| Formula | System | Functional | Minimum N-Cu distance between adsorbate N and surface Cu [Å] |
|---|---|---|---|
| MeNH2 adsorbed on bare Cu(111) | molecularly adsorbed at 1.14 per nm² | RPBE | 2.21 |